Calculated properties

[PBEsol] C14 Laves phase ZrTc2, (10-12) facet: workfunction = 4.0 eV
[r2SCAN] SrGaSn in P63/mmc, (10-14) surface: workfunction = 3.7 eV
[r2SCAN] Ti3Pd7 in P4/mmm, no. 123, (001) facet: workfunction = 4.7 eV
[r2SCAN] Hf3Se in Cmcm, no. 63, (010) facet: workfunction = 3.9 eV